{"formula": "Ni7Zn3", "sg": "C2/m", "case": "(010) surface, 3.6 Å film", "xc": "DFT-HSE06", "remark": "doubtful: the cells may be in different spin or electronic states, so their differences needn't come from the stated change", "magnetization M [μ_B/atom]": 0.6}
{"formula": "Sr2LaRh", "sg": "R3m", "case": "(11-20) surface, 4.1 Å film", "xc": "DFT-HSE06", "remark": "doubtful: the cells may differ in a second way, such as a distortion that only some of them made, so their differences needn't come from the stated change", "vacuum work function [eV]": 2.3}
{"formula": "Y2CI2", "sg": "R-3m", "xc": "PET-OMAD-S+D3(BJ) (machine-learned potential)", "polycrystalline shear modulus in the Voigt-Reuss-Hill approximation [GPa]": 26.92, "Hill Young's modulus EH [GPa]": 66.77, "elastic stiffness coefficient c11 [GPa]": 114.8, "elastic stiffness coefficient c12 [GPa]": 25.96, "elastic stiffness coefficient c13 [GPa]": 16.19, "elastic stiffness coefficient c33 [GPa]": 60.29}
{"formula": "InGa3SbAs3", "sg": "Pmm2", "xc": "DFT-PBEsol", "remark": "doubtful: two programs disagree under PBEsol", "average volume per atom [A^3/atom]": 25}
{"formula": "YCdAl", "sg": "Cmcm", "xc": "DFT-PBEsol", "DOS within ~0.4 eV of EF [states/eV per atom]": 0.616}
{"formula": "chalcopyrite AlCuS2", "case": "aluminum-site germanium (Ge_Al), 1 in 8", "xc": "PET-OMat-S (machine-learned potential)", "substitutional energy [eV]": 2.7}
{"formula": "Al2FeLaO6", "sg": "R3, #146", "case": "oxygen-site fluorine (F_O) (site 1 of 2), 4.17% F", "xc": "DSH", "remark": "not the ground state", "theoretical energy gap between occupied and unoccupied states [eV]": 3.195, "net μ_spin per cell [Bohr magnetons]": 19, "max. atomic spin moment ms [Bohr magnetons]": 4.381}
{"formula": "TaBa2RbO5 (1 0 0) surface", "sg": "Immm, #71", "case": "4.0 Å film", "xc": "DFT-HSE06", "theoretical direct gap Eg,dir [eV]": 3.334}
{"formula": "Pd2IrLa3Mg3 (10-10) surface", "sg": "P-62m, #189", "case": "13.0 Å film", "xc": "PET-OMat-S (machine-learned potential)", "γ_surf [J m⁻²]": 0.8}
{"formula": "Ta4Ti3SiC4", "sg": "P3m1, #156", "case": "tantalum-site molybdenum (Mo_Ta) (site 1 of 4), 1 in 16", "xc": "DFT-PBEsol", "substitutional energy [eV]": 0.3}
{"formula": "InAu2Zr2", "sg": "P42/mnm, #136", "xc": "MACE-MPA-0 (machine-learned potential)", "elastic stiffness coefficient c44 [GPa]": 43.36, "polycrystalline Poisson's ratio ν (Hill average)": 0.349, "speed of sound (longitudinal, polycrystalline) [km/s]": 3.958, "polycrystalline transverse sound velocity [km/s]": 1.906, "ΘD (elastic) [K]": 231.7}
{"formula": "Al6Ru5", "sg": "C2/m, #12", "case": "neutral ruthenium self-interstitial (Ru_i), 33-atom cell", "xc": "DFT-PBEsol", "remark": "doubtful: it relaxed to a cell whose proportions differ from the given one's by over 8%", "DOS within ~0.4 eV of EF [states/eV per atom]": 0.736}